| formula | space group | method | remark | mixing enthalpy with respect to I4/mmm PrCo2B2 and I4/mmm PrCu2B2 [meV per atom] |
|---|---|---|---|---|
| B4CoCu3Pr2 | C222 | PBEsol | doubtful: the cell and its end members may not have kept one structure | 133.1 |